Calculated properties

Crystal & Space group & Theory & Energy separation between the two highest valence bands [eV] \\
\hline
Tl$_6$ICl$_5$ & C2/m, No. 12 & r2SCAN+rVV10 & 0.52 \\
ordered InI$_{0.2}$Cl$_{0.8}$ & C2/m, No. 12 & r2SCAN+rVV10 & 1.05 \\
Tl2Sn2S5 & C2/c & r2SCAN+rVV10 & 0.08 \\
Zn3B7O13F & R3c & r2SCAN & 0.00 \\
BaAgSbSe3 & C2/c & r2SCAN+rVV10 & 0.00 \\
K$_3$NpO$_4$(OH)$_2$·2H$_2$O & P2$_1$/c, No. 14 & r2SCAN & 0.00 \\
strontium hafnium oxide Sr$_4$Hf$_3$O$_{10}$ & I4/mmm, No. 139 & r2SCAN & 0.00 \\
SrPb$_2$GeTe$_4$ & P2/m, No. 10 & r2SCAN+rVV10 & 0.57 \\
Sr-Ca-Bi compound SrCa$_2$Bi$_2$ & P$\bar{3}$m1, No. 164 & r2SCAN+rVV10 & 0.36 \\
potassium scandium titanium sulfide K$_3$Sc$_3$TiS$_8$ & R$\bar{3}$m, No. 166 & r2SCAN & 0.00 \\
cesium indium chloride Cs$_3$In$_2$Cl$_9$ & R$\bar{3}$c, No. 167 & r2SCAN+rVV10 & 0.00 \\
LiScIrSb & F-43m & r2SCAN & 0.24 \\
silver vanadium fluoride AgVF$_6$ & R$\bar{3}$m, No. 166 & r2SCAN & 0.00 \\
BaSr$_2$TeO$_6$ & R$\bar{3}$, No. 148 & r2SCAN & 0.12 \\
lutetium gallium oxide LuGaO$_3$ & P6$_3$cm, No. 185 & r2SCAN & 0.00 \\
Na$_5$CuO$_2$(CO$_3$) & Pmm2, No. 25 & r2SCAN & 0.03 \\
Tl2In2SnCl6 & C2/m & r2SCAN+rVV10 & 0.26 \\
rubidium gold antimonide Rb$_3$Au$_3$Sb$_2$ & R$\bar{3}$m, No. 166 & r2SCAN+rVV10 & 0.14 \\
Co4SnSe8 & F-43m & r2SCAN & 0.00 \\
aluminum selenide Al$_2$Se$_3$ & Imm2, No. 44 & r2SCAN+rVV10 & 1.33 \\
Cs2TlMg2F7 & I4/mmm & r2SCAN & 1.75 \\
C$_2$H$_2$BF$_3$IN & P2$_1$/c, No. 14 & r2SCAN+rVV10 & 0.00 \\
davidlloydite (Zn$_3$(AsO$_4$)$_2$·4H$_2$O) & - & r2SCAN & 0.01 \\
NaBeAs & P63/mmc & r2SCAN & 0.00 \\